PET-MAD-S 1.6 (machine-learned potential) run on Li2MgZrSe2S2 in P2/m finished: enthalpy of formation = -1.61 eV/atom
r2SCAN run on MgGaNO in Pca21 finished: average volume per atom = 11.7 A^3/atom
TASK run on platinum disulphide in P63mc, ultrathin sheet, 1 layer finished: conduction band minimum below the vacuum level = 4.33 eV
PET-OMat-S (machine-learned potential) run on SrBi2O6 in P-31m, neutral strontium-on-bismuth antisite defect, 27-atom cell, from the pure elements finished: ΔEf = 2.07 eV
r2SCAN run on Sc6CuTe2 in P-62m, tellurium-site sulfur, 1 in 6 finished: DOS near EF (about ±0.4 eV) = 1.006 states/eV per atom
vdW-DF2 run on Ta3Nb5Co8 in Cm (remark: doubtful: it includes the strain energy of another functional's geometry) finished: mixing enthalpy with respect to Cmcm TaCo and Cmcm NbCo = -0.157 meV/atom
r2SCAN+SOC run on Ca3YPt4 in I4/mmm, neutral Y vacancy, 32-atom cell, from the pure elements (remark: doubtful: it includes the strain energy of another functional's geometry) finished: ΔEf = 4.63 eV
HSE06 run on Rb7Au5O2 in Immm (remark: doubtful: the result may owe much to the strain of another method's geometry) finished: computed width of the largest electronic gap close to EF = 0.271 eV, computed energy gap between occupied and unoccupied states = 0.271 eV
r2SCAN run on MoCo3 in Pmmn, (100) surface, 8.0 Å film (remark: doubtful) finished: total magnetic moment per atom = 0.69 Bohr magnetons per atom
PBEsol run on LaCu6In6 in C2/m, indium-site tin (site 2 of 3), 1 in 12 finished: DOS near EF (about ±0.4 eV) = 0.289 states/eV per atom
r2SCAN run on barium manganese trioxide in R3m, oxygen-site nitrogen (site 3 of 3), 1 in 18 (remark: doubtful) finished: net spin magnetisation per cell = 5 μB, largest on-site spin moment = 2.570 μB
PBEsol run on Hf4NbC2N3 in I4mm finished: enthalpy of formation = -1.47 eV/atom